DFT results

monoclinic HfO2 [P21/c], Lu on Hf's site next to a vacancy of O, on the O site with 3 Hf neighbours at a mean 2.08 Å, net spin 1 μB at charge 0 and 0 μB at charge -1 / DD-r2SCAN / (0/-) acceptor level above the valence band: 5.05 eV / (0/-) acceptor level below the conduction band: 1.53 eV
Mn_Mo with adjacent adsorbed H in monolayer 2H-MoTe2 without substrate / dielectric-dependent range-separated hybrid r2SCAN (remark: the same atoms are lower as another defect; such values missed their lab check) / (+/0) donor level above the valence band: 0.56 eV / (+/0) donor level below the conduction band: 1.34 eV / ε(+1/0) vs. vacuum: -4.84 eV / (0/-) acceptor level above the valence band: 1.10 eV / (0/-) acceptor level below the conduction band: 0.80 eV / ε(0/-1) vs. vacuum: -4.30 eV